DFT results

Sb3Zr5 (No. 193) / r²SCAN+rVV10 / E_form: -0.8 eV per atom
GeTe2 (No. 122) / r²SCAN+rVV10 / G-modulus: 9.6 GPa / modulus of elasticity in tension: 24.1 GPa
Co2GaLu6 (No. 71) / r²SCAN / volume per atom: 22 A^3/atom
AuBiRb2 (No. 63) / HSE06 / theoretical energy gap: 1.3 eV
Cl2Pd (No. 147) / HSE06 / theoretical Eg^dir: 1.83 eV
LiNd2O6W (No. 14) / PBE (remark: 4f moments left out) / magnetic moment per atom: 0.1 μB per atom
CoO7Sr2Ti2 (No. 15) / r²SCAN+U / volume per atom: 13 A^3/atom
CuBS2 (I-42d) / an optimally tuned hybrid (PBE-based) / SR exact-exchange weight from optimal tuning: 24.2 % / spread of the WF selected for tuning: 3.67 Å²
InNa2Pd2 (No. 15) / r²SCAN / volume per atom: 22 A^3/atom
InLu (No. 221) / r²SCAN / G-modulus: 22 GPa / modulus of elasticity in tension: 58 GPa
TlAgS (Pnma) / PBE / volume per atom: 25 A^3/atom
Be3Eu2F12Li2 (No. 198) / r²SCAN (remark: the magnetic order is undecided) / largest atom-resolved magnetic moment: 6.82 μ_B / Js: 0.76 T